First-principles data

- cubic barium gold gallium silicide (Ba2Au6GaSi) (#225): r2SCAN field gradient Vzz (Ba) 0.00 ×10²¹ V/m², field gradient Vzz (Ga) 0.00 ×10²¹ V/m², field gradient Vzz (Si) 0.00 ×10²¹ V/m²
- cubic vanadium zinc carbide (V3Zn3C) (#227): r2SCAN field gradient Vzz (V) -6.67 ×10²¹ V/m², field gradient's asymmetry (V) 0.00, quadrupole coupling size (V) 8.39 MHz, highest NQR line (V) 1.80 MHz, field gradient Vzz (C) -0.35 ×10²¹ V/m², field gradient's asymmetry (C) 0.00
- C8H5F (P21): r²SCAN+rVV10 field gradient Vzz (F) 27.3 ×10²¹ V/m², field gradient's asymmetry (F) 0.18
- monoclinic Zr-Zn-Al compound Zr3Zn4Al2 (#12): r2SCAN field gradient Vzz (Al) 2.17 ×10²¹ V/m², field gradient's asymmetry (Al) 0.11, quadrupole coupling size (Al) 7.67 MHz, highest NQR line (Al) 2.30 MHz
- orthorhombic Ag-In-Ga compound AgInGa (#47): r2SCAN field gradient Vzz (Ag) 1.12 ×10²¹ V/m², field gradient's asymmetry (Ag) 0.45, field gradient Vzz (In) -4.18 ×10²¹ V/m², field gradient's asymmetry (In) 0.76, quadrupole coupling size (In) 78.1 MHz, highest NQR line (In) 12.4 MHz
- orthorhombic strontium gold neptunium telluride (SrAuNpTe3) (#63): r²SCAN+rVV10 field gradient Vzz (Sr) -2.35 ×10²¹ V/m², field gradient's asymmetry (Sr) 0.13, quadrupole coupling size (Sr) 17.3 MHz, highest NQR line (Sr) 2.89 MHz
- orthorhombic K2SrCdBiSb (#26): r²SCAN+rVV10 field gradient Vzz (Sr) 2.25 ×10²¹ V/m², field gradient's asymmetry (Sr) 0.13, quadrupole coupling size (Sr) 16.6 MHz, highest NQR line (Sr) 2.76 MHz, field gradient Vzz (Cd) 3.43 ×10²¹ V/m², field gradient's asymmetry (Cd) 0.86
- LiSc(IO3)4 (P-1): r²SCAN+rVV10 field gradient Vzz (Li) 0.09 ×10²¹ V/m², field gradient's asymmetry (Li) 0.21, quadrupole coupling size (Li) 0.087 MHz, highest NQR line (Li) 0.044 MHz, field gradient Vzz (Sc) -2.01 ×10²¹ V/m², field gradient's asymmetry (Sc) 0.98